Simulation summary

1. Ag2GeS3 in Cmc21: at 0 K, r2SCAN+rVV10 largest clamped Pockels coefficient r 4.72 pm/V, clamped n³r in the best direction 100.0 pm/V, largest clamped n³r over the permittivity along the field 9.55 pm/V
2. rhombohedral PbZnTe2 in R3m: at 0 K, r2SCAN+rVV10 largest clamped Pockels coefficient r 7.81 pm/V, largest clamped n³r 278.9 pm/V, clamped n³r over the permittivity along the field in the best direction 16.52 pm/V
3. monoclinic VH2BO5 in Cc: at 0 K, r2SCAN largest clamped Pockels coefficient r 16.87 pm/V, clamped n³r in the best direction 138.8 pm/V, largest clamped n³r over the permittivity along the field 15.68 pm/V
4. hexagonal CsZnSb in P-6m2: at 0 K, r2SCAN+rVV10 largest clamped Pockels coefficient r 3.56 pm/V, largest clamped n³r 136.3 pm/V, clamped n³r over the permittivity along the field in the best direction 9.42 pm/V
5. tetragonal Ag2HgI4 in I-42m: at 0 K, r2SCAN+rVV10 largest clamped Pockels coefficient r 11.55 pm/V, clamped n³r in the best direction 136.5 pm/V, largest clamped n³r over the permittivity along the field 16.83 pm/V
6. tetragonal Cs2IBrF2 in I4mm: at 0 K, r2SCAN largest clamped Pockels coefficient r 17.20 pm/V, largest clamped n³r 112.8 pm/V, clamped n³r over the permittivity along the field in the best direction 9.23 pm/V
7. tetragonal NaBiTi2O6 in P4mm: at 0 K, r2SCAN largest clamped Pockels coefficient r 23.13 pm/V, largest clamped n³r 250.6 pm/V, clamped n³r over the permittivity along the field in the best direction 10.76 pm/V
8. tetragonal CaSbO2I in I4mm: at 0 K, r2SCAN largest clamped Pockels coefficient r 13.94 pm/V, largest clamped n³r 153.6 pm/V, largest clamped n³r over the permittivity along the field 9.40 pm/V
9. AlN: at 0 K, r2SCAN largest clamped Pockels coefficient r 2.39 pm/V, largest clamped n³r over the permittivity along the field 2.37 pm/V, clamped n³r in the best direction 21.5 pm/V
10. orthorhombic Li5AsS4Cl2 in Amm2: at 0 K, r2SCAN largest clamped Pockels coefficient r 4.96 pm/V, largest clamped n³r over the permittivity along the field 3.91 pm/V, clamped n³r in the best direction 38.5 pm/V
11. CaTiGeO5 in Cc: at 0 K, r2SCAN largest clamped Pockels coefficient r 69.34 pm/V, clamped n³r in the best direction 704.4 pm/V, largest clamped n³r over the permittivity along the field 13.13 pm/V
12. hexagonal LiZnP in P63mc: at 0 K, r2SCAN largest clamped Pockels coefficient r 3.80 pm/V, largest clamped n³r 113.5 pm/V, clamped n³r over the permittivity along the field in the best direction 4.89 pm/V
13. rhombohedral PbSnO3 in R3c: at 0 K, r2SCAN largest clamped Pockels coefficient r 11.59 pm/V, clamped n³r in the best direction 146.3 pm/V, largest clamped n³r over the permittivity along the field 2.91 pm/V
14. triclinic Cd6Ti6TeO20 in P1: at 0 K, r2SCAN largest clamped Pockels coefficient r 24.62 pm/V, largest clamped n³r 295.3 pm/V, clamped n³r over the permittivity along the field in the best direction 8.48 pm/V
15. monoclinic BiGaO3 in Cm: at 0 K, r2SCAN largest clamped Pockels coefficient r 24.83 pm/V, clamped n³r in the best direction 291.4 pm/V, largest clamped n³r over the permittivity along the field 9.57 pm/V
16. LaBi3O4S2 in Amm2: at 0 K, r2SCAN largest clamped Pockels coefficient r 8.92 pm/V, clamped n³r in the best direction 194.6 pm/V, largest clamped n³r over the permittivity along the field 2.89 pm/V